Simulation summary

Al/Ru-terminated RuAl(110) slab with Ga substituted for one of its top-layer Ru atoms
functional: rev-vdW-DF2
remark: this method missed its lab check on pure metals
substitutional impurity formation energy (μ_Ga set by gaseous GaH3 minus 3/2 H2, μ_Ru by bulk solid Ru): -2.47 eV
energy change on moving the impurity to this site from an equivalent site 4.2 Å below the surface: -1.57 eV

one Ru-for-Si substitution 4.4 Å deep in C54-type TiSi2(111) with Si termination, axes chosen so that a < b < c
functional: BEEF-vdW on rescaled rev-vdW-DF2 geometries
remark: the same calculation in rev-vdW-DF2 missed its lab check on pure metals; the clean surface is partly reconstructed
substitutional formation energy E_form (Ru supplied by solid ruthenium, Si removed to solid silicon): 1.04 eV

Si-terminated CoSi2(111) slab with C substituted at one Si site 4.5 Å below the surface
functional: BEEF-vdW on rescaled rev-vdW-DF2 geometries
remark: the same calculation in rev-vdW-DF2 missed its lab check on pure metals; the thin clean slab is slightly more stable with its upper planes slid; a whole plane shifted sideways, so it may depend on the slab's size; in this small cell a structure with slid planes lies lower
C-on-Si formation energy E_form (chemical potentials: gas-phase CH4 − 2 H2 for C, elemental solid for Si): 4.05 eV

Mo in place of one Rh atom 1.2 Å below the Rh(110) surface
functional: BEEF-vdW on rescaled rev-vdW-DF2 geometries
remark: the same calculation in rev-vdW-DF2 missed its lab check on pure metals
substitutional formation energy E_form (Mo supplied by solid molybdenum, Rh removed to solid rhodium): -1.08 eV
energy change on moving the impurity to this site from an equivalent site 5.2 Å below the surface: -0.11 eV

F in place of one Al atom 2.1 Å below the Al/Ni-terminated NiAl(110) surface, F relaxes off the site
functional: RPBE on rescaled rev-vdW-DF2 geometries
remark: the same calculation in rev-vdW-DF2 missed its lab check on pure metals; metastable, as a structure with a displaced host atom lies over 1 eV lower
formation energy of substitutional F on the Al site relative to HF(g) − 1/2 H2(g) and Al(s): 3.90 eV
energy change on moving the impurity to this site from an equivalent site 4.2 Å below the surface: 0.20 eV

Si substituting for one Ru atom in the first layer of the Ru(10-10) surface
functional: BEEF-vdW on rescaled rev-vdW-DF2 geometries
remark: the same calculation in rev-vdW-DF2 missed its lab check on pure metals
substitutional formation energy E_form (Si supplied by solid silicon, Ru removed to solid ruthenium): -1.87 eV
energy change on moving the impurity to this site from an equivalent site 4.6 Å below the surface: -1.50 eV

Ta_Mo in MoSi2(110) (tetragonal, Mo/Si termination, site depth 2.3 Å)
functional: r2SCAN+rVV10 on rescaled rev-vdW-DF2 geometries
remark: the same calculation in rev-vdW-DF2 missed its lab check on pure metals
substitutional formation energy E_form (Ta supplied by solid tantalum, Mo removed to solid molybdenum): 0.48 eV
energy change on moving the impurity to this site from an equivalent site 4.6 Å below the surface: -0.01 eV

Al-terminated Al3Ta(110) slab with As substituted at one Al site 5.3 Å below the surface
functional: BEEF-vdW on rescaled rev-vdW-DF2 geometries
remark: the same calculation in rev-vdW-DF2 missed its lab check on pure metals
substitutional impurity formation energy (μ_As set by gaseous AsH3 minus 3/2 H2, μ_Al by bulk solid Al): 0.32 eV

single Mg-for-Ni substitution 0.5 Å under the mixed Ni–Si termination of NiSi(111), b < a < c setting
functional: RPBE on rescaled rev-vdW-DF2 geometries
remark: the same calculation in rev-vdW-DF2 missed its lab check on pure metals; a host atom moved far off its site
substitution energy of Mg for Ni relative to solid Mg and ferromagnetic bulk Ni: 0.35 eV
energy change on moving the impurity to this site from an equivalent site 4.0 Å below the surface: -2.07 eV

Br in place of one Mo atom in the top plane of the Mo(110) surface, Br relaxes off the site
functional: r2SCAN+rVV10 on rescaled rev-vdW-DF2 geometries
remark: the same calculation in rev-vdW-DF2 missed its lab check on pure metals
formation energy of substitutional Br on the Mo site relative to HBr(g) − 1/2 H2(g) and Mo(s): -1.37 eV
energy change on moving the impurity to this site from an equivalent site 4.4 Å below the surface: -5.25 eV

single Ni-for-Co substitution 0.9 Å under the mixed Co–Si termination of CoSi(100)
functional: RPBE on rescaled rev-vdW-DF2 geometries
remark: the same calculation in rev-vdW-DF2 missed its lab check on pure metals; the clean slab may be magnetic
substitution energy (Ni taken from ferromagnetic solid Ni, Co returned to ferromagnetic solid Co): -0.01 eV

Ta substituting for one W atom in the first layer of the W(110) surface
functional: BEEF-vdW on rescaled rev-vdW-DF2 geometries
remark: the same calculation in rev-vdW-DF2 missed its lab check on pure metals
substitutional formation energy E_form (Ta supplied by solid tantalum, W removed to solid tungsten): -0.63 eV
energy change on moving the impurity to this site from an equivalent site 4.4 Å below the surface: -0.14 eV

Ga in place of one Ir atom 4.4 Å below the Ir(111) surface
functional: RPBE on rescaled rev-vdW-DF2 geometries
remark: the same calculation in rev-vdW-DF2 missed its lab check on pure metals
substitutional impurity formation energy (μ_Ga set by gaseous GaH3 minus 3/2 H2, μ_Ir by bulk solid Ir): -1.31 eV